formula & symmetry & system & functional & remark & principal ¹⁹⁵Pt hyperfine value (smallest in size) [MHz] & principal ¹⁹⁵Pt hyperfine value (middle in size) [MHz] & principal ¹⁹⁵Pt hyperfine value (largest in size) [MHz] & core-polarization part of the isotropic ¹⁹⁵Pt hyperfine coupling [MHz] \\
\hline
diamond cubic elemental silicon & No. 227 & Pt-Li pair (Pt$_\text{Si}$–Li$_\text{i}$), charge 0, spin 1/2, about C1 symmetry, nucleus: Pt with 4 Si at 2.34 to 2.36 Å and 1 Li at 2.50 Å, part of the defect and with the most spin & HSE & transition-metal guests' couplings missed their lab check; the ground state is unsure; much of the isotropic part may be the PAW potential's error; the orbital term is left out, and may be large & 196 & -408 & -790 & -163 \\
wurtzite GaN & P63mc & Pt on Ga's site, charge +1, spin 1, about Cs symmetry, nucleus: Pt with 4 N at 1.99 to 2.11 Å, part of the defect and with the most spin & HSE & transition-metal guests' couplings missed their lab check; the ground state is unsure; much of the isotropic part may be the PAW potential's error; the orbital term is left out, and may be large & -797 & -843 & -1341 & -771 \\